Computed values

crystal, symmetry, case, method, remark, result
CuGa3As2Te2, P-4m2, -, r2SCAN+rVV10, -, isochoric specific heat at 298 K 0.278 J/(g K)
WO(P₂O₇), "Pnma, no. 62", hole transport, HSE06 + spin-orbit coupling, "The holes are so heavy that they may hop rather than move in bands, which the calculation assumes", Seebeck coefficient at 300 K (doping 1e+18 per cm³) 697 μV/K; Seebeck coefficient at 300 K (doping 1e+19 per cm³) 499 μV/K; Seebeck coefficient at 300 K (doping 1e+20 per cm³) 302 μV/K; Seebeck coefficient at 300 K (doping 1e+21 per cm³) 119 μV/K
Cu2Al2SeS3, C2, at 300 K, r²SCAN, -, lattice thermal conductivity 6.0 W/(m K); isotopically pure lattice thermal conductivity 6.1 W/(m K); lattice thermal conductivity in 100 nm grains 2.4 W/(m K); lattice thermal diffusivity 3.2 mm²/s; isochoric heat capacity 1.91 MJ/(m³ K); heat capacity weighted anharmonic linewidth percent of frequency 2.5
LaSbF₈, "P2₁/m, no. 11", -, r²SCAN, -, formation energy -3.26 eV/atom
Cu₃NbTe₂Se₂, "Cmm2, no. 35", -, r2SCAN and r2SCAN+rVV10, -, largest Pockels coefficient 1.78 pm/V; largest n3r 44.2 pm/V; largest n3r over the permittivity along the field 4.91 pm/V
V₂O₃F, "Cmcm, no. 63", -, r2SCAN+U and HSE06, -, electronic permittivity 5.03; ionic permittivity 7.08; refractive index 2.24; birefringence 0.132; reflectance below the gap 0.147; electronic polarisability 8.88 Å³ per formula unit
KSbP₂Se₆, "P2₁, no. 4", -, r2SCAN+rVV10 and r2SCAN, -, elastic constant (C11) 34.5 GPa; elastic constant (C12) 13.9 GPa; elastic constant (C13) 13.3 GPa; elastic constant (C22) 21.7 GPa; elastic constant (C23) 15.5 GPa; elastic constant (C33) 28.5 GPa
quaternary Heusler TiFeCoAl, -, hole transport, r2SCAN + spin-orbit coupling, "The undoped crystal's own electrons and holes change the coefficient by 10 μV/K or more up to 10¹⁹ per cm³ at 600 K and up to 10²⁰ at 900 K, and the second set's often at heavier doping and lower temperature too. Those values hang on the gap, and on giving electrons and holes the same relaxation time. HSE06 gives these bands a gap of 1.43 eV", Seebeck coefficient at 900 K (doping 1e+18 per cm³) 37 μV/K; Seebeck coefficient at 900 K (doping 1e+19 per cm³) 70 μV/K; Seebeck coefficient at 900 K (doping 1e+20 per cm³) 217 μV/K; Seebeck coefficient at 900 K (doping 1e+21 per cm³) 139 μV/K
trigonal Rb₂GeF₆, -, at a temperature of 300 K, r²SCAN, -, median free path (heat carriers) 4.9 nm; median speed (heat carriers) 1.7 km/s; median lifetime (heat carriers) 3.1 ps
Mn2VSe6, C2/m, -, r2SCAN+rVV10, -, mean phonon frequency (Mn) 212 cm-1; mean phonon frequency (V) 166 cm-1; mean phonon frequency (Se) 143 cm-1
CuAu-ordered GaAs₀.₅P₀.₅, -, "P 2p photoelectron line, reference: CoP, in space group 62", r²SCAN, -, binding energy from the valence band top 128.15 eV; binding energy shift -1.35 eV; initial state part of the shift -1.76 eV; screening part of the shift 0.41 eV
tetragonal PbSnF₄, -, -, r2SCAN+rVV10, has imaginary modes; without LO-TO splitting, highest zone-center phonon frequency 438 cm-1